Calculated properties

## Ti4AsInN2 (space group P-6m2)
optB88-vdW results
near-Fermi-level density of states (DOS, window half-width ≈ 0.2 eV): 0.487 states/eV per atom

## LaAg4Al2 (space group I4/mmm)
r2SCAN+D3(BJ)-ATM+SOC results
near-Fermi-level density of states (DOS, window half-width ≈ 0.2 eV): 0.394 states/eV per atom

## Co5Al4Sn (space group P4/mmm)
LDA results
near-Fermi-level density of states (DOS, window half-width ≈ 0.2 eV): 0.530 states/eV per atom

## ZrIr2Li (space group P4/mmm)
LDA results
near-Fermi-level density of states (DOS, window half-width ≈ 0.2 eV): 0.523 states/eV per atom

## ZrS (space group P4/nmm)
r²SCAN results
near-Fermi-level density of states (DOS, window half-width ≈ 0.2 eV): 0.621 states/eV per atom
mean magnitude of the group velocity on the Fermi surface: 5.092 10⁵ m/s

## ZrN (space group P-62m), (0001)-plane biaxial strain: -1.2%
LDA results
near-Fermi-level density of states (DOS, window half-width ≈ 0.2 eV): 0.677 states/eV per atom

## Pt3Cd (space group P-6m2)
HSE06 results
near-Fermi-level density of states (DOS, window half-width ≈ 0.2 eV): 0.800 states/eV per atom
mean magnitude of the group velocity on the Fermi surface: 5.018 10⁵ m/s

## Ta3Nb3Pt2 (space group Pmm2)
r2SCAN+D3(BJ)-ATM results
near-Fermi-level density of states (DOS, window half-width ≈ 0.2 eV): 1.134 states/eV per atom

## Au2ScF5 (space group Immm), at 6 GPa
vdW-DF-cx results
near-Fermi-level density of states (DOS, window half-width ≈ 0.2 eV): 0.240 states/eV per atom

## Nb2W3Mo4 (space group P-3m1), (0001)-plane biaxial strain: -1%
r2SCAN+SOC results
near-Fermi-level density of states (DOS, window half-width ≈ 0.2 eV): 0.416 states/eV per atom

## Pt2CuZn (space group I4/mmm)
PBEsol results
near-Fermi-level density of states (DOS, window half-width ≈ 0.2 eV): 0.366 states/eV per atom
mean magnitude of the group velocity on the Fermi surface: 7.708 10⁵ m/s
G_Hill: 68.58 GPa
Hill Young's modulus EH: 185.9 GPa
elastic modulus C11: 294.7 GPa
elastic modulus C12: 175.5 GPa

## ordered CdSe0.8Te0.2 (space group C2/m)
PBEsol results
near-Fermi-level density of states (DOS, window half-width ≈ 0.2 eV): 0.250 states/eV per atom

## HfAu2Zn (space group P4/mmm)
HSE06 results
near-Fermi-level density of states (DOS, window half-width ≈ 0.2 eV): 0.492 states/eV per atom
mean magnitude of the group velocity on the Fermi surface: 6.877 10⁵ m/s

## Ru2Co2Ni (space group P2/m), (001)-plane biaxial strain: -3%
HSE06 results
near-Fermi-level density of states (DOS, window half-width ≈ 0.2 eV): 0.435 states/eV per atom
spin polarization P close to the Fermi level: -0.87 %
maximum spin magnetic moment on a single atom: 2.219 μB

## TiAgAl2 (space group P-6m2)
LAK results
near-Fermi-level density of states (DOS, window half-width ≈ 0.2 eV): 0.453 states/eV per atom
mean magnitude of the group velocity on the Fermi surface: 4.114 10⁵ m/s

## Mg3YAu4 (space group P4/mmm)
PBEsol results
near-Fermi-level density of states (DOS, window half-width ≈ 0.2 eV): 0.417 states/eV per atom